Formula  Case  Functional  Remark  C_Q(⁷¹Ga) [MHz]
low-density amorphous structure of InGaZnO4 at 4.75 grams per cubic centimetre  Ga atom (bonded to 4 O; 3.05 Å from the defect) at interstitial H (charge +1; as a hydroxyl; nearest metals In at 2.6 Å, In at 2.6 Å, In at 3.0 Å, Ga at 3.0 Å and Zn at 3.3 Å)  LAK on r2SCAN geometries  such values missed their lab check; a learned potential made the glass  16.8